Q: What does r2SCAN give for an unsupported Ø 0.58 nm nanowire with [2$\bar{1}$$\bar{1}$0] axial orientation, made of hexagonal molybdenum phosphide (space group #187) (6 atoms/cell, cell formula Mo$_3$P$_3$) (remark: magnetic here, unlike the bulk, perhaps spuriously)?
A: The mean change in bond length after relaxation, relative to the as-cut structure is 0.5 % and the greatest width of the nanowire between atomic centres is 4.8 Å.

Q: What does ωB97M-V//ωB97X-D3(BJ) give for the gas-phase dissociation InCl2(OH)⁻ → InCl(OH)⁻ + Cl (remark: not checked against measurements)?
A: The 0 K dissociation energy is 2.88 eV.